Calculated properties

Compound, Space group, Case, Method, Remark, Result
chalcopyrite NaPN2, I-42d, -, PBEsol, without LO-TO splitting, highest zone-center phonon frequency 1087 cm⁻¹
rhombohedral BaMg₂As₂O₈, R-3, 1.5 GPa, r2SCAN+D4, -, static dielectric constant 8.9
orthorhombic Pt₂Pd₂Mg, Immm, -, LDA, -, density of states within about 0.4 eV of the Fermi level 0.984 states/eV per atom
trigonal In₂Ga₂Sb₃As, P3m1, under biaxial strain of -3% in the (0001) plane, MS-PBEl, -, "density of states within about 0.2 eV of the Fermi level 0.082 states/eV per atom; mean in-plane stress, positive in tension -2.825 GPa"